Calculated properties

compound  case  method  remark  Al 2p3/2 chemical shift referenced to the substrate's own Al 2p3/2 line [eV]
bare amorphous Al2O3 substrate  surface Al atom (bonded to 4 O, and to F of the adsorbate; 2.4 Å below the adsorbate-free surface's top heavy atom) beside intact adsorbed HF, adsorbate coverage of 0.90 per nm²  HSE06 ΔSCF on r2SCAN+rVV10 geometries  its lab check passed, but had no case like this; one small patch, and a learned potential made the glass; at best metastable, as a reacted form is lower  0.60